r2SCAN on r2SCAN+rVV10 geometries predicts that an O atom (bonded to C and Si, and to Al of the surface) of intact adsorbed SiMe3(OEt) on amorphous Al2O3 with 7.2 OH per nm² (coverage 0.90 per nm²) (remark: one small patch, and a learned potential made the glass; the surface is metastable, as it has a lower form) has a ground-state q_Bader(O) of -1.42 e, a net Bader charge of the core-ionized oxygen atom, core-hole charge included of -0.83 e and a screening electrons gained by the adsorbate with the core hole (Bader count, which overstates charge transfer) of 0.10. r2SCAN+rVV10 in VASP gives AlMe2Cl adsorbed on bare θ-TaN(0001), ending in Ta (coverage 1.12 per nm², intact) (remark: this method missed its lab check; the surface is metastable, as it has a lower form; at best metastable, as a reacted form is lower in r2SCAN+rVV10) a ΔE_ads relative to ½ [Al(CH3)2Cl]2(g) of -1.95 eV. HSE06 on r2SCAN geometries predicts that an O atom (neighbours In at 2.10 Å (which has 5 O), In at 2.17 Å (5 O), In at 2.27 Å (5 O), In at 2.39 Å (6 O); 2.72 Å from the defect) at an O vacancy (charge 0; the missing O was bonded to 4 In; nearest metals In at 2.0 Å, In at 2.0 Å, In at 2.4 Å, In at 2.7 Å and In at 4.0 Å) in amorphous-phase In2O3 (remark: such values missed their lab check; a learned potential made the glass; it may ionize in a larger cell) has a ¹⁷O quadrupole coupling C_Q (eQV_zz/h) of 3.30 MHz and an EFG asymmetry parameter η of 0.42. r2SCAN+rVV10 gives an isolated slab with 6 metal-atom layers built from bulk P21/c Hf0.5Zr0.5O2 in the (010) orientation (Hf and Zr in alternate planes, with 2 HF taken up on each face per 27 Å² cell) (remark: not checked against measurements) an average bond length d of surface F atoms with 1 cation neighbor of 1.98 Å, a Bader charge averaged over surface F atoms with 1 cation–F bond of -0.74 e, an average bond length d_avg of surface F coordinated to 2 metal atoms of 2.12 Å, an average Bader charge on surface F atoms bonded to 2 cations of -0.76 e, an average bond length d_avg of surface O coordinated to 3 metal atoms of 2.10 Å and an average Bader charge on surface O atoms bonded to 3 cations of -1.30 e.